First-principles data

At the r2SCAN level, an O atom (bonded to 3 In and 1 Zn; 2.67 Å from the defect) at an O vacancy (charge 0; the missing O was bonded to 2 In, 1 Ga and 1 Zn; nearest metals In at 2.1 Å, Zn at 2.2 Å, In at 2.3 Å, Ga at 2.4 Å and Zn at 3.3 Å) in amorphous InGaZnO4 (a-InGaZnO4) (remark: not checked against measurements; a learned potential made the glass; with the core hole its sign may differ) shows an initial-state O 1s binding-energy shift (relative to its element's mean in the defect-free film) of 0.27 eV and an initial-state O 1s binding-energy shift (relative to the same atom without the defect) of 0.02 eV.